Computed values

compound, space group, case, method, remark, ⁶⁹Ga isotropic hyperfine coupling [MHz], anisotropic part (A∥ − a_iso)/2 of the ⁶⁹Ga hyperfine interaction [MHz]
ZB GaAs, -, "pair made of the Ga vacancy and Si at the As position, charge -1, spin 1/2, about Cs symmetry, nucleus: Ga with 4 As at 2.45 to 2.47 Å, 2.46 Å from the atom with the most spin, mean of 2 alike", r²SCAN on HSE06 geometries, this charge is never the stable one; the isotropic part lacks core polarization; in a test radical the isotropic part was over 25% off the all-electron value, -31.1, 5.28
beta-Ga₂O₃, C2/m, "pair made of the Ga vacancy and S at the O position, charge 0, spin 1/2, on the Ga site with 4 O at a mean 1.84 Å and the O site with 3 Ga at a mean 1.87 Å, about C1 symmetry, nucleus: Ga with 6 O at 1.93 to 2.05 Å, 3.08 Å from the atom with the most spin", PBEsol on HSE06 geometries, "a lower, rearranged state exists; the isotropic part lacks core polarization", 53.2, 2.51
wurtzite GaN, P63mc, "W on Ga's site, charge +1, spin 1, about C3v symmetry, nucleus: Ga with 4 N at 1.93 to 1.99 Å, 3.16 Å from the atom with the most spin, mean of 3 alike", HSE06 hybrid DFT, the isotropic part lacks core polarization, 64.3, 2.77
zinc-blende GaP, -, "pair made of the P vacancy and Mg at the Ga position, charge +1, spin 1/2, about C3v symmetry, nucleus: Ga with 4 P at 2.36 to 2.39 Å, 3.66 Å from the atom with the most spin, mean of 6 alike", PBEsol on HSE06 geometries, this charge is never the stable one; the isotropic part lacks core polarization, 27.0, 1.77